First-principles data

formula	method	remark	result
the reaction C2H2* → CHC* + H* on Al/Co-terminated CoAl(110)	harmonic transition-state theory on rev-vdW-DF2	this method missed its lab check on barriers	log10(k_1/s⁻¹), forward step, T = 200 °C 2.8; log10(k_1/s⁻¹), forward step, T = 300 °C 4.8; log10(k_1/s⁻¹), forward step, T = 400 °C 6.2; log10(k_rev/s⁻¹) at 300 °C, per site at unit coverages 5.5; log10 of the reactive uptake coefficient per gas-surface collision at T = 300 °C 0.0
the reaction Al(N(CH3)2)3Cl* → Al(N(CH3)2)2Cl* + N(CH3)2* on Al/Ni-terminated NiAl(110)	harmonic transition-state theory on r2SCAN+rVV10//rev-vdW-DF2	the same calculation in rev-vdW-DF2 missed its lab check on barriers	log10(k_1/s⁻¹), forward step, T = 200 °C 11.5; log10(k_1/s⁻¹), forward step, T = 300 °C 11.7; log10(k_1/s⁻¹), forward step, T = 400 °C 11.9; log10(k_rev/s⁻¹) at 300 °C, per site at unit coverages 5.4
IrCl(CO)3* + SiCl3* → Ir(CO)3* + SiCl4* on the Si-terminated IrSi(011) surface (b < a < c)	harmonic transition-state theory on r2SCAN+rVV10//rev-vdW-DF2	the same calculation in rev-vdW-DF2 missed its lab check on barriers; the surface itself rearranges; only an estimate, as no saddle converged	log10 of the forward rate coefficient in s⁻¹ per surface site at 200 °C, for unit coverages of the reactants -7.3; log10 of the forward rate coefficient in s⁻¹ per surface site at 300 °C, for unit coverages of the reactants -3.7; log10 of the forward rate coefficient in s⁻¹ per surface site at 400 °C, for unit coverages of the reactants -1.2; log10(k_rev/s⁻¹) at 300 °C, per site at unit coverages 4.7
reaction HI* + O* → OH* + I* on Al-terminated θ-CuAl2(001)	harmonic transition-state theory on RPBE//rev-vdW-DF2	-	log10 of the forward rate coefficient in s⁻¹ per surface site at 200 °C, for unit coverages of the reactants 10.8; log10 of the forward rate coefficient in s⁻¹ per surface site at 300 °C, for unit coverages of the reactants 11.0; log10 of the forward rate coefficient in s⁻¹ per surface site at 400 °C, for unit coverages of the reactants 11.1